r²SCAN gives an O atom (bonded to 2 In and 2 Ga; 2.59 Å from the defect) at an O vacancy (charge 0; the missing O was bonded to 1 In and 2 Ga; nearest metals In at 1.7 Å, Ga at 1.8 Å, Ga at 2.6 Å, Ga at 3.1 Å and In at 3.8 Å) in amorphous multicomponent oxide with In, Ga and Zn cations in a mole ratio of 3:2:1 (remark: not checked against measurements; a learned potential made the glass; with the core hole its sign may differ) an O 1s BE shift (initial state only) vs. mean O BE of the defect-free film of 0.71 eV and an initial-state ΔBE(O 1s) vs. the same atom without the defect of 0.46 eV.
r²SCAN gives an O atom (bonded to 1 In, 2 Ga and 1 Zn; 3.97 Å from the defect) at interstitial H (charge +1; as a hydroxyl; nearest metals Zn at 2.3 Å, Zn at 2.4 Å, Zn at 2.8 Å, Zn at 2.9 Å and In at 2.9 Å) in amorphous multicomponent oxide with In, Ga and Zn cations in a mole ratio of 1:3:6 (remark: not checked against measurements; a learned potential made the glass; without the cell's charged background, about 0.2 eV higher per unit of positive charge; with the core hole its sign may differ) an O 1s BE shift (initial state only) vs. mean O BE of the defect-free film of -0.14 eV and an initial-state ΔBE(O 1s) vs. the same atom without the defect of 0.04 eV.
r²SCAN gives an O atom (bonded to 2 In and 2 Ga; 3.64 Å from the defect) at interstitial H (charge +1; as a hydroxyl; nearest metals In at 2.5 Å, In at 2.6 Å, In at 2.8 Å, In at 2.9 Å and Ga at 3.1 Å) in amorphous multicomponent oxide with In, Ga and Zn cations in a mole ratio of 2:3:1 (remark: not checked against measurements; a learned potential made the glass; without the cell's charged background, about 0.2 eV higher per unit of positive charge; with the core hole its sign may differ) an O 1s BE shift (initial state only) vs. mean O BE of the defect-free film of 0.34 eV and an initial-state ΔBE(O 1s) vs. the same atom without the defect of 0.04 eV.
r²SCAN gives an O atom (neighbours Ga at 1.91 Å (which has 4 O), In at 2.21 Å (6 O), In at 2.21 Å (5 O), In at 2.25 Å (5 O)) in amorphous indium gallium oxide with an atomic In:Ga ratio of 3:1 (defect-free quenched configuration #8) (remark: not checked against measurements; a learned potential made the glass) an O 1s BE shift (initial state only) vs. mean O BE of the defect-free film of 0.64 eV.
r²SCAN gives an O atom (bonded to 4 In; 2.88 Å from the defect) at an O vacancy holding one H (charge -1; as H on metal; the missing O was bonded to 2 In and 2 Zn; nearest metals Zn at 1.8 Å, In at 1.8 Å, Zn at 2.3 Å, In at 2.3 Å and Zn at 3.3 Å) in amorphous indium zinc oxide with an atomic In:Zn ratio of 2:1 (remark: not checked against measurements; a learned potential made the glass; the structure isn't a minimum in HSE06; it may ionize in a larger cell; metals trap two of the electrons, and in HSE06 such forms are almost never as stable as charge +1; without the cell's charged background, about 0.2 eV higher per unit of positive charge; with the core hole its sign may differ) an O 1s BE shift (initial state only) vs. mean O BE of the defect-free film of 0.17 eV and an initial-state ΔBE(O 1s) vs. the same atom without the defect of 0.07 eV.
r²SCAN predicts that an O atom (bonded to 3 Ga; 3.59 Å from the defect) at an O vacancy holding two H (charge 0; as two H on metals; the missing O was bonded to 3 Ga; nearest metals Ga at 1.7 Å, Ga at 1.9 Å, Ga at 2.0 Å, Ga at 3.2 Å and Zn at 3.2 Å) in amorphous gallium zinc oxide with an atomic Ga:Zn ratio of 5:1 (remark: not checked against measurements; a learned potential made the glass; includes a lasting rearrangement of the glass; with the core hole its sign may differ) has an O 1s BE shift (initial state only) vs. mean O BE of the defect-free film of -0.14 eV and an initial-state ΔBE(O 1s) vs. the same atom without the defect of -0.41 eV.
r²SCAN gives an O atom (bonded to 2 In and 2 Zn; 1.84 Å from the defect) at an O vacancy holding two H (charge +2; as one H on metal and a hydroxyl; the missing O was bonded to 2 In and 1 Zn; nearest metals Zn at 1.8 Å, In at 2.2 Å, In at 2.5 Å, In at 3.4 Å and In at 3.4 Å) in amorphous indium zinc oxide with an atomic In:Zn ratio of 5:1 (remark: not checked against measurements; a learned potential made the glass; without the cell's charged background, about 0.2 eV higher per unit of positive charge; with the core hole its sign may differ) an O 1s BE shift (initial state only) vs. mean O BE of the defect-free film of 0.49 eV and an initial-state ΔBE(O 1s) vs. the same atom without the defect of 0.38 eV.
r²SCAN gives an O atom (bonded to 2 In and 1 Ga; 3.67 Å from the defect) at an O vacancy (charge +2; the missing O was bonded to 4 In; nearest metals In at 2.2 Å, In at 2.3 Å, In at 2.3 Å, In at 2.5 Å and In at 3.6 Å) in amorphous indium gallium oxide with an atomic In:Ga ratio of 2:1 (remark: not checked against measurements; a learned potential made the glass; without the cell's charged background, about 0.2 eV higher per unit of positive charge; with the core hole its sign may differ) an O 1s BE shift (initial state only) vs. mean O BE of the defect-free film of -0.41 eV and an initial-state ΔBE(O 1s) vs. the same atom without the defect of -0.02 eV.
r²SCAN gives an O atom (bonded to 4 Zn; 2.97 Å from the defect) at interstitial H (charge -1; as a hydroxyl; nearest metals Zn at 2.4 Å, Ga at 2.4 Å, Zn at 2.5 Å, Zn at 2.7 Å and Zn at 2.7 Å) in amorphous gallium zinc oxide with an atomic Ga:Zn ratio of 1:5 (remark: not checked against measurements; a learned potential made the glass; metals trap two of the electrons, and in HSE06 such forms are almost never as stable as charge +1; includes a lasting rearrangement of the glass; without the cell's charged background, about 0.2 eV higher per unit of positive charge; with the core hole its sign may differ) an O 1s BE shift (initial state only) vs. mean O BE of the defect-free film of 0.19 eV and an initial-state ΔBE(O 1s) vs. the same atom without the defect of -0.06 eV.
r²SCAN predicts that an O atom (neighbours Ga at 1.84 Å (which has 4 O), Ga at 1.90 Å (5 O), In at 2.13 Å (5 O)) in amorphous In-Ga oxide (In:Ga = 1:5) (defect-free, quenched sample 5) (remark: not checked against measurements; a learned potential made the glass) has an O 1s BE shift (initial state only) vs. mean O BE of the defect-free film of 0.19 eV.
r²SCAN predicts that an O atom (bonded to 1 Ga and 2 Zn; 2.84 Å from the defect) at an O vacancy holding one H (charge +1; as H on metal; the missing O was bonded to 2 Ga and 1 Zn; nearest metals Ga at 1.9 Å, Zn at 2.0 Å, Ga at 2.5 Å, Ga at 2.5 Å and Zn at 3.5 Å) in amorphous Ga-Zn oxide (Ga:Zn = 2:1) (remark: not checked against measurements; a learned potential made the glass; includes a lasting rearrangement of the glass; without the cell's charged background, about 0.2 eV higher per unit of positive charge; with the core hole its sign may differ) has an O 1s BE shift (initial state only) vs. mean O BE of the defect-free film of -0.65 eV and an initial-state ΔBE(O 1s) vs. the same atom without the defect of 0.23 eV.
r²SCAN predicts that an O atom (bonded to 4 In; 3.75 Å from the defect) at interstitial H (charge -1; as a hydroxyl; nearest metals Ga at 2.5 Å, In at 2.7 Å, In at 2.9 Å, In at 2.9 Å and In at 2.9 Å) in amorphous multicomponent oxide with In, Ga and Zn cations in a mole ratio of 10:1:1 (remark: not checked against measurements; a learned potential made the glass; metals trap two of the electrons, and in HSE06 such forms are almost never as stable as charge +1; without the cell's charged background, about 0.2 eV higher per unit of positive charge; with the core hole its sign may differ) has an O 1s BE shift (initial state only) vs. mean O BE of the defect-free film of -0.10 eV and an initial-state ΔBE(O 1s) vs. the same atom without the defect of 0.12 eV.